We ran r2SCAN on GdCuOS (space group P4/nmm, no. 129) and found that its nearest neighbours (Gd–O) is 2.26 Å and its nearest neighbours (Cu–S) is 2.39 Å.
When Sr2Ga3Si (space group P-6m2) is calculated with r2SCAN, the nearest neighbours (Ga–Ga) is 2.45 Å, the nearest neighbours (Ga–Si) is 2.45 Å and the nearest neighbours (Sr–Ga) is 3.39 Å.
When Y5Ge2Bi (space group I4/mcm, no. 140) is calculated with r2SCAN, the nearest neighbours (Y–Ge) is 2.89 Å and the nearest neighbours (Y–Bi) is 3.35 Å.
We ran r2SCAN on Li2CdNpF8 (space group I-4) and found that its nearest neighbours (Li–F) is 1.90 Å, its nearest neighbours (Np–F) is 2.26 Å and its nearest neighbours (Cd–F) is 2.32 Å.
When MnAuSe2 (space group R-3m) is calculated with r2SCAN, the nearest neighbours (Au–Se) is 2.41 Å and the nearest neighbours (Mn–Se) is 2.57 Å.
We ran r2SCAN on Y2Mg6Zr (space group P6/mmm, no. 191) and found that its nearest neighbours (Mg–Mg) is 2.89 Å, its nearest neighbours (Y–Y) is 3.28 Å and its nearest neighbours (Zr–Zr) is 3.28 Å.
When Ag2AlGeTe4 (space group Pmn2_1, no. 31) is calculated with r2SCAN+rVV10, the nearest neighbours (Al–Te) is 2.60 Å, the nearest neighbours (Ge–Te) is 2.69 Å and the nearest neighbours (Ag–Te) is 2.74 Å.
When Fe3NiN (space group Pm-3m) is calculated with r2SCAN, the nearest neighbours (Fe–N) is 1.88 Å and the nearest neighbours (Fe–Ni) is 2.66 Å.